| formula | case | method | result |
|---|---|---|---|
| transition state of oxygen in-diffusion at the Co–Si-terminated CoSi2(110) surface | 4.9 at./nm² of adsorbed O (4 per simulation cell), path linking the weakest-bound atom's most stable surface and subsurface (to 2.15 Å depth) sites, others as surface spectators | rev-vdW-DF2 | height of the oxygen atom over the uppermost atoms of the pristine surface -1.14 Å; minimum O–Si interatomic distance 1.73 Å; minimum O–Co interatomic distance 1.88 Å; shortest distance from this oxygen atom to another oxygen atom of the layer 2.62 Å; Bader charge on O -1.58 e |
| interstitial O in the subsurface of Al/Ru-terminated RuAl(110) | O coverage 5.3 atoms/nm² (4 per cell), most weakly bound atom at its most stable site 2.15–4.3 Å below the surface, the rest staying adsorbed | rev-vdW-DF2 | height of the oxygen atom over the uppermost atoms of the pristine surface -3.62 Å; minimum O–Al interatomic distance 1.83 Å; minimum O–Ru interatomic distance 2.04 Å; shortest distance from this oxygen atom to another oxygen atom of the layer 5.86 Å; Bader charge on O -1.39 e |
| subsurface interstitial O under the Rh(111) surface | the most weakly bound atom of an adsorbed layer of 14.2 O atoms/nm² (8 per cell), with the others left on the surface, most stable site up to 2.15 Å deep | rev-vdW-DF2 | height of the oxygen atom over the uppermost atoms of the pristine surface -0.57 Å; minimum O–Rh interatomic distance 1.88 Å; shortest distance from this oxygen atom to another oxygen atom of the layer 2.57 Å; Bader charge on O -0.87 e |